DFT results

We ran HSE06 ΔSCF on r2SCAN+rVV10 geometries on a surface Hf atom (bonded to 5 O and N, and to O of the adsorbate; 1.3 Å below the adsorbate-free surface's top heavy atom) beside intact adsorbed acetic acid on aminated m-HfO2(001) with 3.8 bridging NH2/nm² and 3.8 bridging OH/nm² (surface concentration Γ = 0.95 nm⁻²) (remark: its lab check passed, but had no case like this; the surface is metastable, as it has a lower form; its calibration, in a metal, may not carry over; at best metastable, as a reacted form is lower; a bond of the surface opens; less sure for a transition metal in a compound) and found that its Hf 4f7/2 binding energy (referenced to the vacuum level of the adsorbate-free surface, calibrated to one measured line) is 20.69 eV. We ran PBEsol ΔSCF on HSE06 geometries on an O atom (bonded to 2 Si at 1.59 to 1.63 Å with an angle of 132°; 4.3 Å from the defect's centre; 0.9 Å into the amorphous SiO2 from the interface) at an O vacancy (charge -1; spin moment 1 μB; 2.7 Å into the amorphous SiO2 from the interface) in a stack of layer of SiO2 on top of Si3N4 (remark: atoms' shifts narrowly missed their lab check; one small model of the interface) and found that its initial-state component of the O 1s CLS vs. the same atom in the defect-free cell is -0.70 eV and its contribution of final-state screening to the oxygen 1s XPS shift compared with the same atom without the defect is -0.05 eV. We ran transition-state theory on PBEsol with r2SCAN+rVV10's prefactor on a single molybdenum adatom on Cu(100) whose surface layer is a quarter Pt (remark: not checked against measurements; functionals disagree on its spin; the added element's arrangement is assumed) and found that its rate constant k_hop(25 °C) per path, easiest direction is 3.3 s⁻¹, its rate constant k_hop(100 °C) per path, easiest direction is 830 s⁻¹, its rate constant k_hop(250 °C) per path, easiest direction is 460000 s⁻¹ and its rate constant k_hop(400 °C) per path, easiest direction is 1.5e+07 s⁻¹. When the gas-phase reaction Al(iPr)3 + HF → Al(iPr)2F + C3H8 is calculated with CCSD(T)//PBE0-D3(BJ) (remark: not checked against measurements; the reactants first form a complex; the barrier from the reactants' complex may be much higher), the Δ‡H (one step, 298 K, from separated reactants) is -22.4 kJ mol⁻¹. We ran r²SCAN on an O atom (bonded to 1 In and 2 Ga; 3.74 Å from the defect) at interstitial H (charge +1; as a hydroxyl; nearest metals Ga at 2.4 Å, Zn at 2.5 Å, Ga at 3.1 Å, In at 3.2 Å and Zn at 3.7 Å) in a-InGaZnO (In:Ga:Zn = 3:2:1) (remark: such values missed their lab check; a learned potential made the glass) and found that its ¹⁷O NMR quadrupolar coupling parameter C_Q is 5.33 MHz and its EFG asymmetry parameter η is 0.13. We ran B2GP-PLYP-D3(BJ)//ωB97X-D3(BJ) on the gas-phase DEA reaction SiFBrI2 + e⁻ → SiBrI2 + F⁻ (remark: not checked against measurements) and found that its thermodynamic energy threshold E_thr at 0 K is 2.78 eV. We ran rev-vdW-DF2 on layer of I adatoms on the Si-terminated (10-12) surface of NbSi2 (periodic surface cell of 1.53 square nanometres) (remark: not checked against measurements) and found that its mean reaction energy per adsorbate for forming the adlayer from I2(g), at 0.7 nm⁻² is -1.70 eV, its mean reaction energy per adsorbate for forming the adlayer from I2(g), at 2.6 nm⁻² is -1.72 eV, its mean reaction energy per adsorbate for forming the adlayer from I2(g), at 3.9 nm⁻² is -1.65 eV and its mean reaction energy per adsorbate for forming the adlayer from I2(g), at 5.2 nm⁻² is -1.63 eV. We ran HSE06 on r2SCAN geometries on a Zn atom (bonded to 4 O at 1.91 to 2.13 Å) in a-InGaZnO (In:Ga:Zn = 1:1:4) (undefected host, quenched structure no. 4) (remark: such values missed their lab check; a learned potential made the glass) and found that its ⁶⁷Zn quadrupole coupling C_Q (eQV_zz/h) is 23.8 MHz. When an O atom (bonded to 2 In and 2 Zn at 2.01 to 2.16 Å) in amorphous In-Zn oxide (In:Zn = 1:3) (defect-free, quenched sample 3) is calculated with r²SCAN (remark: such values missed their lab check; a learned potential made the glass), the ¹⁷O NMR quadrupolar coupling parameter C_Q is -2.06 MHz and the EFG asymmetry parameter η is 0.75. When C2H6 on Si-terminated RhSi(011) (MnP prototype, axes b < a < c) is calculated with detailed balance with unit sticking on optB88-vdW//rev-vdW-DF2 (remark: the same calculation in rev-vdW-DF2 missed its lab check on binding energies), the log10(kd/s⁻¹) for desorption at 200 °C is 10.9, the log10(kd/s⁻¹) for desorption at 300 °C is 11.3 and the log10(kd/s⁻¹) for desorption at 400 °C is 11.6. When Ca-Hf co-doped wurtzite AlN with 16.7% Ca and 16.7% Hf on the cation sites ((0001) film, equibiaxial strain -1%, one SQS realization, cell contents Al32Ca8Hf8N48) is calculated with r²SCAN (remark: the same calculation in r2SCAN+rVV10 missed its lab check), the kt2 (electromechanical coupling) is 7.0 %. When gaseous VO2Br (name: bromodioxovanadium) is calculated with ωB97X-D3(BJ), the V partial atomic charge (Hirshfeld) is 0.72 e, the Hirshfeld charge on each O atom is -0.29 e and the Br partial atomic charge (Hirshfeld) is -0.14 e. We ran LDA on GaN (wurtzite), Sc content 16.7% of cation sites ((0001) film, equibiaxial strain +1%, one SQS realization, cell contents Ga40Sc8N48) (remark: not checked against measurements) and found that its unit-cell parameter a is 3.240 Å and its cell parameter c is 5.116 Å. We ran HSE06 on r2SCAN+rVV10 geometries on 3L WS2 (AbA CaC AbA) (stacking order: bottom → top, anions: uppercase) (remark: not checked against measurements) and found that its ΔV (electrostatic potential averaged over atomic sites, layer 2 − layer 1, counted from the bottom) is 53.7 mV and its ΔV (electrostatic potential averaged over atomic sites, layer 3 − layer 2, counted from the bottom) is -53.7 mV. We ran RPBE//rev-vdW-DF2 on MoO2Br(a) → MoOBr(a) + O(a) on the Mo(110) facet (remark: the saddle has no imaginary mode on a rigid slab; the saddle is mainly another motion than the bond's breaking) and found that its activation energy from the adsorbed reactant is 0.35 eV. We ran CCSD(T)//ωB97X-D3(BJ) on dissociative attachment (e + AuF → Au + F⁻, gas phase) (remark: not checked against measurements) and found that its thermodynamic energy threshold E_thr at 0 K is -0.35 eV.